{"formula": "CaRuFeP2", "sg": "I-4m2, No. 119", "case": "arsenic substituting for phosphorus, substituted fraction x = 1/10", "xc": "DFT (r2SCAN)", "ΔE_sub [eV]": 0.78}
{"formula": "CaNi2Ga", "sg": "C2/m, No. 12", "case": "sodium substituting for calcium (20-fold site), substituted fraction x = 1/9", "xc": "SevenNet-l3i5 (machine-learned potential)", "ΔE_sub [eV]": 0.99}
{"formula": "TiWCo3Al3", "sg": "P-4m2, No. 115", "case": "manganese substituting for tungsten, substituted fraction x = 1/4", "xc": "DFT (PBEsol)", "ΔE_sub [eV]": -0.58}
{"formula": "ordered In0.4Al0.6P0.6As0.4", "sg": "Imm2, No. 44", "case": "tin substituting for aluminum (site 2 of 3), substituted fraction x = 1/15", "xc": "DFT (LDA)", "remark": "doubtful: it includes the strain energy of another functional's geometry", "ΔE_sub [eV]": 1.83}
{"formula": "MgYPd5P2", "sg": "P4/mmm, No. 123", "case": "cobalt substituting for palladium (14-fold site), substituted fraction x = 1/20", "xc": "DFT (PBEsol)", "ΔE_sub [eV]": 1.70}
{"formula": "Mn2Fe2Co", "sg": "I4/mmm, No. 139", "case": "vanadium substituting for manganese, substituted fraction x = 1/10", "xc": "DFT (PBEsol)", "remark": "doubtful", "ΔE_sub [eV]": -0.52}
{"formula": "Rh3Zn", "sg": "R-3m, No. 166", "case": "gold substituting for zinc (site 2 of 2), substituted fraction x = 1/9", "xc": "DFT (PBEsol)", "ΔE_sub [eV]": 1.23}
{"formula": "RaCd2Sb2", "sg": "P-3m1, No. 164", "case": "indium substituting for cadmium, substituted fraction x = 1/12", "xc": "DFT (r2SCAN)", "ΔE_sub [eV]": 0.47}
{"formula": "rock-salt ScSe", "sg": "Fm-3m", "case": "N substituting for Se, 1 in 16", "xc": "DFT (PBEsol)", "remark": "doubtful", "ΔE_sub [eV]": -0.17}
{"formula": "ordered Mg0.25Zn0.75S", "sg": "I-42m, No. 121", "case": "chlorine substituting for sulfur, substituted fraction x = 1/16", "xc": "MACE-MPA-0 (machine-learned potential)", "ΔE_sub [eV]": -0.01}
{"formula": "Zr5AgSn3", "sg": "P63/mcm, No. 193", "case": "gold substituting for silver, substituted fraction x = 1/4", "xc": "DFT (PBEsol)", "ΔE_sub [eV]": -0.84}
{"formula": "Sc4IrPt2Zn", "sg": "R-3m", "case": "Mg substituting for Sc (8-fold site), 1 in 16", "xc": "DFT (r2SCAN)", "ΔE_sub [eV]": 0.63}
{"formula": "La2Cu4ZnSi3", "sg": "C222, No. 21", "case": "aluminum substituting for silicon (4-fold site), substituted fraction x = 1/9", "xc": "DFT (r2SCAN)", "ΔE_sub [eV]": 0.20}
{"formula": "Ta3WS7Se", "sg": "Cm, No. 8", "case": "iodine substituting for sulfur (site 6 of 7), substituted fraction x = 1/21", "xc": "rVV10", "ΔE_sub [eV]": 0.47}
{"formula": "Na3Sn2F6Cl", "sg": "R-3c, No. 167", "case": "calcium substituting for sodium (site 2 of 2), substituted fraction x = 1/6", "xc": "r²SCAN+rVV10", "remark": "doubtful: it includes the strain energy of another functional's geometry", "ΔE_sub [eV]": -1.24}
{"formula": "3R-molybdenum disulphide", "sg": "R3m, No. 160", "case": "silicon substituting for molybdenum, substituted fraction x = 1/12", "xc": "vdW-DF2", "remark": "doubtful: it includes the strain energy of another functional's geometry", "ΔE_sub [eV]": 4.19}
{"formula": "AgCuAl6", "sg": "Fm-3m", "case": "Mn substituting for Cu, 1 in 4", "xc": "DFT (r2SCAN)", "remark": "doubtful", "ΔE_sub [eV]": -0.56}
{"formula": "Sr3Ag9In2", "sg": "C2/m, No. 12", "case": "lanthanum substituting for strontium (18-fold site), substituted fraction x = 1/6", "xc": "DFT (PBEsol)", "ΔE_sub [eV]": 0.08}
{"formula": "Mg3ZrCu4", "sg": "R-3m", "case": "Mo substituting for Zr, 1 in 4", "xc": "r²SCAN+SOC", "remark": "doubtful: it includes the strain energy of another functional's geometry", "ΔE_sub [eV]": 1.63}
{"formula": "HfW2C2", "sg": "R-3m, No. 166", "case": "phosphorus substituting for carbon, substituted fraction x = 1/14", "xc": "DFT (PBEsol)", "ΔE_sub [eV]": 1.42}
{"formula": "MgCdZn2O4", "sg": "I-4", "case": "Cu substituting for Cd, 1 in 5", "xc": "hybrid DFT (HSE06)", "remark": "doubtful: it includes the strain energy of another functional's geometry", "ΔE_sub [eV]": 1.26}
{"formula": "ordered Hf0.75Zr0.25S0.25Se1.75", "sg": "P3m1, No. 156", "case": "antimony substituting for selenium (site 7 of 7), substituted fraction x = 1/21", "xc": "HSE06+D3(BJ)", "remark": "doubtful: it includes the strain energy of another functional's geometry", "ΔE_sub [eV]": 3.01}
{"formula": "Ge2Si3C3", "sg": "Pm", "case": "Al substituting for C (site 1 of 3), 1 in 12", "xc": "SevenNet-l3i5 (machine-learned potential)", "ΔE_sub [eV]": 0.98}
{"formula": "Nb5Se4", "sg": "I4/m", "case": "Rh substituting for Nb (12-fold site), 1 in 15", "xc": "hybrid DFT (HSE06)", "ΔE_sub [eV]": 0.37}
{"formula": "zinc-blende BeSe", "sg": "F-43m", "case": "Sn substituting for Be, 1 in 16", "xc": "vdW-DF3-opt1", "remark": "doubtful: it includes the strain energy of another functional's geometry", "ΔE_sub [eV]": 3.49}
{"formula": "ordered Hf0.5Zr0.5TaSe4", "sg": "Cm, No. 8", "case": "iodine substituting for selenium (site 6 of 8), substituted fraction x = 1/16", "xc": "rVV10", "ΔE_sub [eV]": 0.11}
{"formula": "Zr4RuN2", "sg": "Cmcm", "case": "F substituting for N, 1 in 8", "xc": "hybrid DFT (HSE06)", "ΔE_sub [eV]": -0.20}
{"formula": "Y2Sb", "sg": "I4/mmm, No. 139", "case": "silicon substituting for antimony, substituted fraction x = 1/10", "xc": "DFT (PBEsol)", "ΔE_sub [eV]": 0.85}
{"formula": "triclinic bismuth tantalate", "case": "germanium substituting for tantalum (site 1 of 2), substituted fraction x = 1/4", "xc": "DFT (r2SCAN)", "ΔE_sub [eV]": 6.75}
{"formula": "α2-trititanium aluminide", "case": "gold substituting for aluminum, substituted fraction x = 1/6", "xc": "mBEEF", "ΔE_sub [eV]": 0.05}
{"formula": "HfAuIn", "sg": "F-43m, No. 216", "case": "silver substituting for gold, substituted fraction x = 1/16", "xc": "DFT (r2SCAN)", "ΔE_sub [eV]": 1.47}
{"formula": "Ti4Co3", "sg": "R-3, No. 148", "case": "hafnium substituting for titanium (next to 7 Co and 7 Ti), substituted fraction x = 1/16", "xc": "MACE-MPA-0 (machine-learned potential)", "ΔE_sub [eV]": 0.14}